DFT results

| Crystal | Space group | System | Method | Remark | Result | observed |
|---|---|---|---|---|---|---|
| Ta3VW2C3 | P3m1 | - | WC | - | electronic DOS in a window of about ±0.2 eV centered on the Fermi energy 0.412 states/eV per atom | - |
| RbZn2BO3Cl2 | R32 | at 6 GPa | PBEsol | - | volume 17 Å^3/atom | - |
| Bi3AlSe6 | No. 160 | - | HSE06+D3(BJ) | - | lowest ω_opt(Γ) (< 0 if imaginary) 21.41 1/cm | - |
| LaZnPO | P4/nmm | - | r2SCAN0 | - | theoretical E_gap 2.4 eV | band gap = 1.5 eV (approximate) |
| SrCu2SiTe4 | No. 23 | - | optB88-vdW | - | ΔHf -0.5 eV per atom | - |
| ordered Zr2In0.5Ga0.5 | No. 12 | - | PET-OMat-S (machine-learned potential) | - | ΔHf -0.3 eV per atom | - |
| ReB2 | R-3m | -0.8% biaxial strain in the (10-10) plane | r2SCAN | without LO-TO splitting | highest Γ-point phonon frequency 896 1/cm | - |
| MgLu3O | No. 221 | +2% biaxial strain parallel to (111) | r2SCAN | - | lowest ω_opt(Γ) (< 0 if imaginary) 98.05 1/cm | - |